DFT results

SrScAgSSe2 (Cmcm, No. 63) was studied in SevenNet-0 (machine-learned potential), where its volume equals 23.2 Å³ per atom.

Within PBEsol, In2Ga3AlAs6 (C222, No. 21) (remark: doubtful: the gap is so narrow that the bands may be inverted) is found to have a mean electron mass of 0.02 electron masses.

Within PBEsol, CaIn (Pm-3m, No. 221) is found to have a volume of 27.4 Å³ per atom.

Ir3Sn7 (Im-3m) was studied in TM, where its reflectance at 589 nm equals 55.21 %, its refractive index at 589 nm equals 5.195, its extinction coefficient at 589 nm equals 2.832, its refractive index at 193 nm equals 1.149 and its extinction coefficient at 193 nm equals 2.696.

AuCu4Mg3Zn (Fmm2, No. 42) was studied in HSE06 (remark: doubtful: it includes the strain energy of another functional's geometry), where its energy of formation equals -0.14 eV per atom.

Within SOGGA, Ta2WMoSe8 (P-6m2) (+1.6% uniaxial strain along [11-20]) is found to have a density of states within about 0.4 eV of the Fermi level of 0.369 states/eV per atom.

VReFe4 (F-43m) was studied in PBEsol (remark: without LO-TO splitting), where its top optical phonon equals 393 cm⁻¹.

Within HSE06, Mg2Cd2S3Se (C2) is found to have a density of 3.741 g/cm³, a mean distance to the nearest neighbour of 2.492 Å, a lattice constant a of 11.63 Å, a lattice constant b of 11.70 Å, a lattice constant c of 8.249 Å and a β of the conventional cell of 134.8 °.

Within SevenNet-0 (machine-learned potential), InGa6Sb5As2 (R3m) (+3% biaxial strain in the (0001) plane) is found to have an energy relative to the unstrained cell of 11.36 meV/atom and a mean in-plane stress, positive in tension of 1.987 GPa.

MoAsP (P2/c) (on the lattice of NbAsP) was studied in PBEsol, where its density of states within about 0.4 eV of the Fermi level equals 0.427 states/eV per atom.

Mn2NiPd (P4/nmm, No. 129) was studied in r²SCAN (remark: not the ground state; doubtful: it relaxed to a cell whose proportions differ from the given one's by over 8%), where its density of states within about 0.2 eV of the Fermi level equals 0.549 states/eV per atom, its spin polarisation near the Fermi level equals -47.29 %, its largest spin moment on one atom equals 4.009 μB and its orbital moment of the most magnetic element equals 0.012 μB.

Within MACE-MPA-0 (machine-learned potential), NaLiGe2Cl6 (R3, No. 146) is found to have a lowest optical phonon at the zone centre (negative if imaginary) of 30.28 cm⁻¹.

Ti2Fe (Fd-3m) was studied in SevenNet-l3i5 (machine-learned potential), where its volume equals 14.7 Å³ per atom.

SrTiH4 (R-3m, No. 166) (P = 4 GPa) was studied in r²SCAN (remark: without LO-TO splitting), where its top optical phonon equals 1584 cm⁻¹.

Within SevenNet-l3i5 (machine-learned potential), PdIn2SnO6 (R3, No. 146) is found to have a lowest optical phonon at the zone centre (negative if imaginary) of 109.8 cm⁻¹.

Within BLYP, Sn2CdHgSe4 (P2/m) is found to have a calculated band gap of 0.00 eV.